Calculated properties

Task: estimate the r2SCAN result for N on O's site in amorphous In-Ga-Zn oxide (In:Ga:Zn = 2:1:1) (at an O site originally bonded to Zn at 1.92 Å, Zn at 2.02 Å, In at 2.09 Å, In at 2.15 Å) (remark: a learned potential made the glass; not checked against measurements, and a related check on crystals missed; one site in one model).
Answer: (1−/1+) charge transition level above the VBM 0.51 eV

Q: What does optB88-vdW//rev-vdW-DF2 give for the elementary step SiHF3* + * → SiF3* + H* on NiSi2(111) with Si termination (remark: the same calculation in rev-vdW-DF2 missed its lab check)?
A: The activation energy from the adsorbed reactant is 0.67 eV and the apparent activation energy relative to the gas-phase reactant is 0.40 eV.

Task: estimate the LC-ωPBE-D3(BJ)/SMD//B3LYP-D4 result for the attack of OH⁻ in water that breaks the Si-Si bond of Si(OSiH3)3-SiH3 (a model cluster for native-oxide-covered silicon) (3 additional explicit H₂O, etchant at 1 mol L⁻¹, associative reaction path) (remark: this method missed its lab check).
Answer: relative Gibbs energy of the pre-reactive complex (25 °C, separated reactants as zero) 45.8 kJ/mol, G(TS1) − G(separated reactants) for Si–O bond formation with H transfer at 25 °C 49.2 kJ/mol, Gibbs free energy of the first intermediate (adduct) relative to the separated reactants at 25 °C 10.0 kJ/mol, ΔG(TS2, Si–Si cleavage) vs. separated reactants at 25 °C 47.1 kJ/mol, ΔG(IM2) relative to isolated reactants (bond cleaved, new group on central atom, T = 25 °C) 5.5 kJ/mol and ΔG of the product complex vs. separated reactants (25 °C) -118.6 kJ/mol

Q: What does RPBE//rev-vdW-DF2 give for a CHC adlayer on the Si-terminated IrSi(011) surface (axes b < a < c) (slab area 1.57 × 10⁻¹⁴ cm² per cell) (remark: not checked against measurements; the surface itself rearranges; lies above a mixture of thinner and denser layers in rev-vdW-DF2)?
A: The average formation energy per adsorbate at a coverage of 6.4 nm⁻², relative to gas-phase CH4 and H2 is 4.15 eV and the average formation energy per adsorbate at a coverage of 11.4 nm⁻², relative to gas-phase CH4 and H2 is 4.61 eV.